compound; space group; method; remark; result
tetragonal Cu₂NiAl₃; P4/mmm; r2SCAN; -; ρ_0λ along c 12.95 10⁻¹⁶ Ω m²
tetragonal MnNi₂SnN; P4/mmm; MS0; doubtful: it includes the strain energy of another functional's geometry; formation energy referenced to the Pm3̄m phases of Mn₃SnN and Ni₃SnN -80.12 meV atom⁻¹
cubic NiCuAs; F4̄3m; PBEsol; -; bulk elastic modulus 146 GPa
trigonal VHfS₃Se; P3m1; SCAN+rVV10; -; "density of states within about 0.2 eV of the Fermi energy 0.218 states/eV per atom; electron spin polarization in an energy window around E_F 88.07 %; maximum local spin moment 1.364 μB"